First-principles data

[r2SCAN] amorphous InGaZnO4 (cooled at 3 K/ps), O atom (bonded to 2 Ga and 1 Zn; 2.80 Å from the defect) at interstitial H (charge -1; as H on metal; nearest metals In at 1.7 Å, Zn at 2.5 Å, Ga at 2.7 Å, Ga at 2.7 Å and Ga at 3.6 Å) (remark: such values missed their lab check; a learned potential made the glass; usually not the lowest form at this charge; includes a lasting rearrangement of the glass): C_Q (e²qQ/h) of ¹⁷O = 4.71 MHz, electric-field-gradient (EFG) asymmetry η = 0.28